Computed values

Pt$_3$Pd$_2$ [C2/m] by MACE-MPA-0 (machine-learned potential) (remark: without LO-TO splitting) → top zone-centre optical mode 186 cm⁻¹
ordered W$_{0.25}$Mo$_{0.75}$S$_2$ [Pmm2] by LDA → hole conductivity effective mass (directional harmonic mean) 0.733 m_0